First-principles data

CuSbZr2O6 (#123) by HSE03 → computed VBM–CBM gap 1.5 eV
BiSbS3 (#160) by PBEsol+D3 → ΔE_f -0.4 eV per atom
Au7Ag (Pmmm) by PBEsol → volume 17 A^3/atom
CdVO3 (#63) by MACE-MPA-0 (machine-learned potential) (remark: without LO-TO splitting) → ω_max(Γ) 865 cm-1